v2-sregTM gives neutral v$_\text{Cd}$ (site 2 of 3) in tetragonal Cd$_2$HgTe$_3$ (#115) (supercell of 24 atoms) (remark: doubtful) a net spin moment of the cell of 0.306 μB and a largest spin moment on one atom of 0.036 μB.
HISS predicts that Cd$_\text{Ag}$ in cubic CrAg$_3$Se$_4$ (#215) (Cd doping level: 16.7%) has a net spin moment of the cell of 3.108 μB and a largest spin moment on one atom of 2.845 μB.
r2SCAN gives a substitutional vanadium impurity at the tin site in dolomite-type BaB$_2$SnO$_6$ (1 out of 4) a net spin moment of the cell of 0.999 μB and a largest spin moment on one atom of 1.003 μB.
r²SCAN+rVV10 predicts that Sb$_\text{Te}$ (site 3 of 4) in trigonal MgCd$_5$Se$_2$Te$_4$ (#156) (1 out of 12) (remark: doubtful: the moment doesn't fit the electron count, so bands are partly filled on this k-mesh) has a net spin moment of the cell of 0.556 μB and a largest spin moment on one atom of 0.175 μB.
PBEsol predicts that neutral v$_\text{Ga}$ (site 6 of 7) in monoclinic Ga$_7$P$_2$As$_2$Sb$_3$ (#8) (supercell of 42 atoms) (remark: doubtful: the moment doesn't fit the electron count, so bands are partly filled on this k-mesh) has a net spin moment of the cell of 0.519 μB and a largest spin moment on one atom of 0.064 μB.
LDA gives Sb$_\text{Zr}$ (site 2 of 2) in monoclinic Mg$_2$Zr$_3$O$_8$ (#12) (1 out of 6) (remark: doubtful) a net spin moment of the cell of 0.478 μB and a largest spin moment on one atom of 0.216 μB.
HSE03 gives a neutral Os vacancy in Ba6Os2N6O (R-3) (30-atom cell) a net spin moment of the cell of 2 μB and a largest spin moment on one atom of 0.506 μB.
PBEsol gives W$_\text{Zn}$ in LiNbO3-type zinc metastannate (1 out of 8) (remark: doubtful: the moment doesn't fit the electron count, so bands are partly filled on this k-mesh) a net spin moment of the cell of 2.433 μB and a largest spin moment on one atom of 1.059 μB.
PBEsol predicts that Ru$_\text{Ca}$ in pyrochlore calcium pyroniobate (1 out of 8) has a net spin moment of the cell of 4 μB and a largest spin moment on one atom of 2.276 μB.
r²SCAN+D3(BJ) predicts that In$_\text{Cd}$ in monoclinic Cd$_2$SnBr$_6$ (#12) (1 out of 8) has a net spin moment of the cell of 1 μB and a largest spin moment on one atom of 0.390 μB.
r2SCAN gives Al substituting for Pt in MnCoPtNi (Pmmm) (1 in 8) (remark: doubtful: two programs disagree under PBEsol) a net spin moment of the cell of 53.17 μB.
LDA gives F$_\text{O}$ (site 4 of 4) in triclinic KSO$_4$ (#2) (1 out of 16) a net spin moment of the cell of 1 μB and a largest spin moment on one atom of 0.383 μB.
r2SCAN predicts that Ge$_\text{Bi}$ in tetragonal K$_2$Ca$_2$SbBi (#99) (1 out of 4) has a net spin moment of the cell of 1 μB and a largest spin moment on one atom of 0.392 μB.
LDA gives Sb$_\text{S}$ (site 2 of 2) in rhombohedral Sc$_3$InS$_6$ (#146) (1 out of 24) a net spin moment of the cell of 1 μB and a largest spin moment on one atom of 0.594 μB.
PBEsol predicts that neutral Va$_\text{O}$ (3-fold site) in trigonal SrSiV$_2$O$_8$ (#147) (supercell of 36 atoms) has a net spin moment of the cell of 2 μB.
LDA gives neutral Ge$_\text{Li}$ in cubic LiZrCoGe (#216) (supercell of 32 atoms) (remark: doubtful) a net spin moment of the cell of 0.000 μB and a largest spin moment on one atom of 0.000 μB.